Calculated properties

PBEsol gives CFFrO<sub>3</sub>Pb [P-6m2, no. 187] a formation energy of -1.81 eV/atom.

HSE06 predicts that RuP3 [P-1] (remark: doubtful: it includes the strain energy of another functional's geometry) has a formation energy of -0.71 eV/atom.

r2SCAN gives beta-OsP<sub>4</sub> a formation energy of -0.47 eV/atom.

PBEsol gives CrNTi [P4/nmm, no. 129] a formation energy of -1.26 eV/atom.

optB86b-vdW predicts that Ir2In3 [P-3m1] (remark: doubtful: it includes the strain energy of another functional's geometry) has a formation energy of -0.10 eV/atom.

r²SCAN+rVV10 gives a free-standing 2D crystal of Cu<sub>2</sub>MoSe<sub>4</sub> [P-42m, no. 111] (1 layer) a formation energy of -0.31 eV/atom.

AM05 gives Cu<sub>4</sub>NaSSe<sub>3</sub> [P3m1, no. 156] (remark: doubtful: it includes the strain energy of another functional's geometry) a formation energy of -0.26 eV/atom.

r2SCAN gives C<sub>2</sub>SiTi [Pmc2<sub>1</sub>, no. 26] a formation energy of -0.28 eV/atom.

r²SCAN+D3(BJ)+SOC predicts that Te<sub>3</sub>V<sub>2</sub> [C2/m, no. 12] (remark: doubtful: it includes the strain energy of another functional's geometry) has a formation energy of -0.35 eV/atom.

HSE06 gives In<sub>5</sub>Sn<sub>2</sub> [C2/m, no. 12] (remark: doubtful: it includes the strain energy of another functional's geometry) a formation energy of 0.05 eV/atom.

PET-OMat-S (machine-learned potential) predicts that As<sub>2</sub>GaIn<sub>2</sub>Sb [Pm, no. 6] has a formation energy of -0.20 eV/atom.

LDA gives LiNaTe [P-62m, no. 189] (remark: doubtful: it includes the strain energy of another functional's geometry) a formation energy of -1.03 eV/atom.

r²SCAN+D3(BJ) predicts that Ni<sub>2</sub>SSe<sub>3</sub> [C2/m, no. 12] has a formation energy of -0.36 eV/atom.

MACE-MPA-0 (machine-learned potential) gives MnAg4Au4Cu2 [Cm] a formation energy of -0.01 eV/atom.

revTPSS predicts that Ga<sub>6</sub>SSe<sub>3</sub>Te<sub>2</sub> [Cm, no. 8] (remark: doubtful: it includes the strain energy of another functional's geometry) has a formation energy of -0.48 eV/atom.

HSE06 predicts that SbSc<sub>2</sub>Te [P4/mmm, no. 123] (remark: doubtful: it includes the strain energy of another functional's geometry) has a formation energy of -1.23 eV/atom.

LAK gives Pb2CdS3 [Immm] (remark: doubtful: it includes the strain energy of another functional's geometry) a formation energy of -0.74 eV/atom.

r²SCAN+SOC predicts that ZrCuGeAs [P4/nmm] (remark: doubtful: it includes the strain energy of another functional's geometry) has a formation energy of -0.67 eV/atom.

SevenNet-l3i5 (machine-learned potential) predicts that AlAs<sub>2</sub>Ga<sub>3</sub>Sb<sub>2</sub> [Cm, no. 8] has a formation energy of -0.23 eV/atom.

r²SCAN+rVV10 predicts that CoFe<sub>2</sub>Ir<sub>3</sub>Ti<sub>6</sub> [I4mm, no. 107] (remark: doubtful: it includes the strain energy of another functional's geometry) has a formation energy of -0.66 eV/atom.

r²SCAN+rVV10 gives Ga<sub>2</sub>LaNi<sub>2</sub>Sc [P-3m1, no. 164] a formation energy of -0.63 eV/atom.

r2SCAN predicts that Fe2Rh2Pt5 [Fmmm] has a formation energy of -0.22 eV/atom.

PBEsol predicts that CuIn2AsTe2 [I-4m2] has a formation energy of -0.21 eV/atom.

HSE06+D3(BJ) gives a free-standing 2D crystal of S<sub>4</sub>Te<sub>2</sub>VZr<sub>2</sub> [Cm, no. 8] (1 layer) (remark: doubtful: it includes the strain energy of another functional's geometry) a formation energy of -1.19 eV/atom.

PBEsol gives GaGe<sub>3</sub>Mn<sub>8</sub> [Amm2, no. 38] a formation energy of -0.02 eV/atom.

r2SCAN predicts that In4AlGaF12 [C2/m] has a formation energy of -2.75 eV/atom.

PET-MAD-S 1.6+D3(BJ) (machine-learned potential) gives a free-standing 2D crystal of CaPS<sub>3</sub> [C2/m, no. 12] (1 layer) a formation energy of -1.23 eV/atom.

r²SCAN+rVV10 gives Sb<sub>3</sub>SnTe<sub>4</sub>Y<sub>8</sub> [R-3m, no. 166] a formation energy of -1.50 eV/atom.

MS-PBEl gives Br<sub>4</sub>Cs<sub>2</sub>I<sub>2</sub>Tc [I4/mmm, no. 139] (remark: doubtful: it includes the strain energy of another functional's geometry) a formation energy of -0.91 eV/atom.

r2SCAN predicts that Ti6PtTe2 [P-62m] has a formation energy of -0.63 eV/atom.

LDA gives CaLa<sub>4</sub>Te<sub>5</sub> [I4/mmm, no. 139] (remark: doubtful: it includes the strain energy of another functional's geometry) a formation energy of -1.62 eV/atom.

r²SCAN+rVV10 gives NiRuSb<sub>2</sub>Ti<sub>2</sub> [I-42d, no. 122] a formation energy of -0.70 eV/atom.